DFT results

When the gas-phase dissociative ionization e⁻ + SnMe2(OH)2 → SnMe2(OH)⁺ + OH + 2 e⁻ is calculated with B2GP-PLYP-D3(BJ)//ωB97X-D3(BJ) (remark: not checked against measurements), the thermodynamic threshold energy at 0 K is 10.62 eV.

We ran PBE0-D3(BJ)//ωB97X-D3(BJ) on electron-impact cracking of Ni(CO)3(OH2) gas to Ni(CO)2(OH2)⁺ + CO + 2e⁻ (remark: not checked against measurements; the double hybrid and the other functionals disagree) and found that its thermodynamic threshold energy at 0 K is 7.84 eV.

We ran PBE0-D3(BJ)//ωB97X-D3(BJ) on the gas-phase ion-pair formation e⁻ + SiMe2(NCO) → SiMe2⁺ + NCO⁻ + e⁻ (remark: not checked against measurements) and found that its thermodynamic threshold energy at 0 K is 8.40 eV.

We ran B2GP-PLYP-D3(BJ)//ωB97X-D3(BJ) on the gas-phase dissociative ionization e⁻ + ZnMe(NHtBu) → Zn(NHtBu)⁺ + CH3 + 2 e⁻ (remark: not checked against measurements) and found that its thermodynamic threshold energy at 0 K is 10.48 eV.

We ran CCSD(T)//ωB97X-D3(BJ) on the dissociative (e,2e) reaction of gas-phase ZnBrI leading to neutral ZnI and the Br⁺ ion (remark: not checked against measurements) and found that its thermodynamic threshold energy at 0 K is 15.53 eV.

When the gas-phase dissociative electron attachment e⁻ + ReO2F → ReOF⁻ + O is calculated with r2SCAN-D4//ωB97X-D3(BJ) (remark: not checked against measurements), the thermodynamic threshold energy at 0 K is 5.07 eV.

We ran B2GP-PLYP-D3(BJ)//ωB97X-D3(BJ) on the dissociative attachment process e + HCS → H⁻ + CS in the gas phase (remark: not checked against measurements) and found that its thermodynamic threshold energy at 0 K is 1.66 eV.

We ran B2GP-PLYP-D3(BJ)//ωB97X-D3(BJ) on dissociative electron capture by gaseous InBr3(CO) to form the InBr3⁻ anion and neutral CO (remark: not checked against measurements) and found that its thermodynamic threshold energy at 0 K is -2.09 eV.